DFT results

[r²SCAN] Pd4Sr2Sb3P (space group P-4m2): interband ε2 (3 eV) = 4.8, interband ε2 (5 eV) = 7.0
[r²SCAN] δ-TaN (space group Fm-3m): interband ε2 (3 eV) = 1.8, interband ε2 (5 eV) = 3.4
[r²SCAN] Mo6W3Nb2 (space group C2/m): interband ε2 (3 eV) = 21, interband ε2 (5 eV) = 23
[r²SCAN] Cu2Sb-type MnAlGe (space group P4/nmm): interband ε2 (3 eV) = 17, interband ε2 (5 eV) = 14
[r²SCAN] Ga3Hf5B (space group P6_3/mcm): interband ε2 (3 eV) = 11, interband ε2 (5 eV) = 9.8
[r²SCAN] Ba2Zn3Sn (space group Fmmm): interband ε2 (0.5 eV) = 63, interband ε2 (0.75 eV) = 46, interband ε2 (1 eV) = 29, interband ε2 (1.25 eV) = 23, interband ε2 (1.5 eV) = 17, interband ε2 (2 eV) = 8.5
[r²SCAN] Pd7Ru (space group Fm-3m): interband ε2 (0.5 eV) = 202, interband ε2 (0.75 eV) = 128, interband ε2 (1 eV) = 68, interband ε2 (1.25 eV) = 47, interband ε2 (1.5 eV) = 34, interband ε2 (2 eV) = 21
[r²SCAN] Mo6W3VNb2 (space group Immm): interband ε2 (3 eV) = 21, interband ε2 (5 eV) = 22
[r²SCAN] Al4Ir2RhLa (space group R-3m): interband ε2 (3 eV) = 10, interband ε2 (5 eV) = 5.9
[r²SCAN] Ir3LuB2 (space group P6/mmm): interband ε2 (0.5 eV) = 73, interband ε2 (0.75 eV) = 36, interband ε2 (1 eV) = 26, interband ε2 (1.25 eV) = 19, interband ε2 (1.5 eV) = 17, interband ε2 (2 eV) = 18
[r²SCAN] Ir3CeB2 (space group P6/mmm): interband ε2 (0.5 eV) = 28, interband ε2 (0.75 eV) = 21, interband ε2 (1 eV) = 29, interband ε2 (1.25 eV) = 33, interband ε2 (1.5 eV) = 30, interband ε2 (2 eV) = 28
[r²SCAN] GaZn2Sc2 (space group Cmmm): interband ε2 (3 eV) = 11, interband ε2 (5 eV) = 9.3
[r²SCAN] Pt (space group R-3m): interband ε2 (3 eV) = 11, interband ε2 (5 eV) = 4.8
[r²SCAN] Zn4Mg3Ba2 (space group Cmce): interband ε2 (0.5 eV) = 108, interband ε2 (0.75 eV) = 76, interband ε2 (1 eV) = 47, interband ε2 (1.25 eV) = 30, interband ε2 (1.5 eV) = 24, interband ε2 (2 eV) = 13
[r2SCAN+rVV10] ordered HgTe0.5S0.5 (space group I-42d): interband ε2 (0.5 eV) = 4.1, interband ε2 (0.75 eV) = 3.9, interband ε2 (1 eV) = 3.8, interband ε2 (1.25 eV) = 4.0, interband ε2 (1.5 eV) = 4.4, interband ε2 (2 eV) = 8.2
[r²SCAN] Rh3SrBAs (space group Cmcm): interband ε2 (3 eV) = 11, interband ε2 (5 eV) = 6.1
[r2SCAN+rVV10] Pt2Ba3Sb4 (space group C2/m): interband ε2 (0.5 eV) = 14, interband ε2 (0.75 eV) = 7.3, interband ε2 (1 eV) = 9.8, interband ε2 (1.25 eV) = 19, interband ε2 (1.5 eV) = 20, interband ε2 (2 eV) = 14
[r²SCAN] ScMg4 (space group I4/mmm): interband ε2 (0.5 eV) = 63, interband ε2 (0.75 eV) = 46, interband ε2 (1 eV) = 41, interband ε2 (1.25 eV) = 39, interband ε2 (1.5 eV) = 38, interband ε2 (2 eV) = 22
[r²SCAN] PbZn5La2 (space group Cmcm): interband ε2 (0.5 eV) = 68, interband ε2 (0.75 eV) = 41, interband ε2 (1 eV) = 31, interband ε2 (1.25 eV) = 29, interband ε2 (1.5 eV) = 28, interband ε2 (2 eV) = 23
[r2SCAN+rVV10] SnAgSb2Te4 (space group P2/m): interband ε2 (3 eV) = 9.2, interband ε2 (5 eV) = 2.0
[r²SCAN] GaTiZr (space group P6_3/mmc): interband ε2 (0.5 eV) = 32, interband ε2 (0.75 eV) = 21, interband ε2 (1 eV) = 30, interband ε2 (1.25 eV) = 27, interband ε2 (1.5 eV) = 27, interband ε2 (2 eV) = 20
[r²SCAN] Sn4Zn3CaSr2 (space group P-4m2): interband ε2 (3 eV) = 16, interband ε2 (5 eV) = 5.7
[r²SCAN] AuAg2 (space group I4/mmm): interband ε2 (0.5 eV) = 18, interband ε2 (0.75 eV) = 22, interband ε2 (1 eV) = 9.3, interband ε2 (1.25 eV) = 4.0, interband ε2 (1.5 eV) = 2.1, interband ε2 (2 eV) = 0.88
[r²SCAN] La5CO4 (space group I4/m): interband ε2 (3 eV) = 2.6, interband ε2 (5 eV) = 2.8